{"formula": "Ga₂O₃", "sg": "R3m", "xc": "HSE06 hybrid DFT", "calculated electronic band gap [eV]": 3.72, "experiment": "Ga2O3 (C2/m): band gap = 4.9 eV (bulk)"}
{"formula": "Rh₂Sn₃Ge", "sg": "Fmm2", "case": "lattice parameters set to Rh₂InSn₃ values", "xc": "PBEsol+DMFT", "calculated electronic band gap [eV]": 0.00}
{"formula": "LuO₂", "sg": "Immm", "xc": "PET-MAD-S 1.6 (machine-learned potential)", "atomic volume [Å^3/atom]": 12.5}
{"formula": "ZrNb₃C₄", "sg": "I4/mmm", "xc": "GAM", "calculated electronic band gap [eV]": 0.00}
{"formula": "GaAlAsSb", "sg": "Pmm2", "case": "-0.8% biaxial strain in the (001) plane", "xc": "rSCAN", "calculated smallest direct gap [eV]": 0.662}
{"formula": "Li2HgBr4", "sg": "I-42m", "case": "at 0.5 GPa", "xc": "PBEsol+D3(BJ)", "atomic volume [Å^3/atom]": 25.4}
{"formula": "Al₂PAs", "sg": "P3m1", "case": "at a pressure of 2 GPa", "xc": "DFT (PBEsol)", "remark": "without LO-TO splitting", "highest Γ-point phonon frequency [cm⁻¹]": 426}
{"formula": "Mg₂Cu", "sg": "P6₃/mmc", "xc": "DFT (PBEsol)", "electronic density of states near the Fermi level (within about 0.2 eV) [states/eV per atom]": 0.304, "directionally averaged bare plasma frequency [eV]": 7.246, "basal-plane Drude plasma energy ħω_p [eV]": 7.361, "intraband plasma frequency ω_p (E ∥ c) [eV]": 7.011, "direction-averaged ρλ [10⁻¹⁶ Ω m²]": 10.34, "(ρλ)_ab [10⁻¹⁶ Ω m²]": 10.21}